{"compound": "rock-salt MgO with 2 Sc for Mg and 1 Mg vacancy in 16 formula units", "system": "lowest arrangement found, stress-free, space group Fmm2, pseudocubic axes a ≤ b ≤ c", "method": "PBEsol", "remark": "not checked against measurements; includes local shifts around the defects", "average polar displacement of Mg along a [Å]": 0.007, "avg. Mg polar shift ∥ b [Å]": 0.007, "c component of the average Mg polar displacement [Å]": 0.000, "formal-charge ionic polarization [μC cm⁻²]": 0.1}